{"compound": "hydroxylated monoclinic ZrO2(-111), with 4.5 bridging OH per nm²", "system": "surface Zr atom (bonded to 6 O; 1.8 Å below the adsorbate-free surface's top heavy atom) beside intact adsorbed Ti(NMe2)4, coverage 0.75 per nm²", "method": "r2SCAN ΔSCF on r2SCAN+rVV10 geometries", "remark": "its lab check passed, but had no case like this; a bond of the surface opens; less sure for a transition metal in a compound", "core-level Zr 3d5/2 binding-energy shift (relative to the substrate's own line) [eV]": 0.13, "initial-state part of the Zr 3d5/2 shift (relative to the substrate's own line) [eV]": 0.13, "final-state (screening) part of the Zr 3d5/2 shift (relative to the substrate's own line) [eV]": 0.00}